First-principles data

crystal, case, theory, remark, log10[k(250 °C)/s⁻¹] for the adsorbed precursor state reacting
clean tungsten (110) surface, "reaction [C2H6N]* + Hf(OiPr)4 → OiPr* + [C2H6N]Hf(OiPr)3 (Hf(OiPr)4 = tetraisopropoxohafnium) at a full inhibitor layer of bis(dimethylamino)dimethylsilane (bound by SiMe2(NMe2)2 → SiC4H12N* + C2H6N*; 1.3 per nm²), lateral cell area 1.48 nm², under 10 Pa of gas", transition-state theory on optB88-vdW//r2SCAN+rVV10, "not checked against measurements; from a constrained structure, not a true saddle; with estimated vibrations", -9.6